Simulation summary

- SnSiSSe3, isolated sheet: HSE06 hybrid DFT (remark: doubtful) electron affinity 5.48 eV
- CaBe2Ge2-type SrPt2As2: DFT (PBE) DOS near E_F (about ±0.2 eV) 0.555 states/eV per atom